Compound & Symmetry & Method & C45 [GPa] & C46 [GPa] & C56 [GPa] \\
\hline
NbLi₂O₃ & P1̄, no. 2 & r2SCAN & 10.2 & -25.8 & 14.6 \\